Simulation summary

crystal; space group; theory; energy of formation [eV/atom]
Hf₂ZrVZn₂Ga₂; C222; hybrid DFT (HSE06); -0.3
Cd₂Zn₂SSe₃; P3m1; DFT (r2SCAN); -0.8